monoclinic AsP2 (C2/m, No. 12) by r2SCAN+rVV10 → Drude plasma frequency 3.41 eV, r.m.s. Fermi speed 9.77 ×10⁵ m/s, product of electrical resistivity ρ and carrier mean free path λ 41.8 ×10⁻¹⁶ Ω m², plasma frequency along the direction where it is lowest 0.46 eV, largest principal value of ωp 5.81 eV, resistivity–mean free path product along the best axis 14.5 ×10⁻¹⁶ Ω m²
hexagonal MgAg3 (P63/mmc, No. 194) by r2SCAN → Drude plasma frequency 7.76 eV, r.m.s. Fermi speed 12.5 ×10⁵ m/s, product of electrical resistivity ρ and carrier mean free path λ 10.7 ×10⁻¹⁶ Ω m², plasma frequency along the direction where it is lowest 7.34 eV, largest principal value of ωp 8.54 eV, resistivity–mean free path product along the best axis 9.11 ×10⁻¹⁶ Ω m²